| formula | space group | system | theory | remark | result |
|---|---|---|---|---|---|
| AcTlSe<sub>2</sub>(11-20) | R-3m | 4.5-Å-thick slab | sX-LDA | doubtful: it includes the strain energy of another functional's geometry | surface energy 0.52 J/m² |
| RbKPtTe<sub>2</sub> | Imm2 | Cs dopant on a Rb site, site fraction 1/8 | PET-OMat-S (machine-learned potential) | - | substitution energy 0.00 eV |
| ZrCu<sub>3</sub>(0001) | P6<sub>3</sub>/mmc | 10.4-Å-thick slab | DFT (PBEsol) | - | surface energy 1.91 J/m² |
| Mg<sub>3</sub>Rh<sub>2</sub>NiIn<sub>3</sub>(10-10) | P-62m | 6.5-Å-thick slab | GAM | doubtful: it includes the strain energy of another functional's geometry | surface energy 1.28 J/m² |
| Ca5Se4Te | I4/m | neutral Se interstitial, 30-atom cell | r2SCAN meta-GGA | - | largest shift of a host atom 1.114 Å |
| BaLaPd2Ga2 | - | (11-20) film, about 9 Å thick, with Pb for the outermost Ga | r2SCAN meta-GGA | - | density of states within about 0.2 eV of the Fermi level 0.595 states/eV per atom |
| Ba<sub>2</sub>ZnIn(110) | Fm-3m | 14.5-Å-thick slab | HSE06 hybrid DFT | - | density of states within about 0.2 eV of the Fermi level 0.795 states/eV per atom |
| Sc2Ir3Rh3B4 | P2/m | Pd substituting for Rh (site 1 of 3), 1 in 6 | DFT (PBEsol) | - | density of states within about 0.4 eV of the Fermi level 0.406 states/eV per atom |